Simulation summary

rhombohedral LuZn2SbO6 (R3) by optB88-vdW -> conduction-band effective mass 0.26 m_0
triclinic BaLi2GeSSe3 (P1) by BEEF-vdW -> conduction-band effective mass 0.43 m_0